First-principles data

compound & space group & case & method & result \\
\hline
CaScSn6 & P4/mmm & - & DFT (r2SCAN) & density of states within about 0.4 eV of the Fermi level 0.426 states/eV per atom \\
Au$_{2}$ZnGa$_{2}$ & P6$_{3}$/mmc & Au-site Cu, 1 of 12 replaced & DFT (r2SCAN) & density of states within about 0.4 eV of the Fermi level 0.346 states/eV per atom \\
Sc$_{5}$SbTe$_{4}$ & I4/m & - & hybrid DFT (HSE06) & density of states within about 0.4 eV of the Fermi level 0.532 states/eV per atom \\
Sr2Pd4InGa & C2/c & - & DFT (PBEsol) & density of states within about 0.4 eV of the Fermi level 0.373 states/eV per atom; energy of mixing from SrPd2In and SrPd2Ga in the Pmmn structure 1.425 meV/atom \\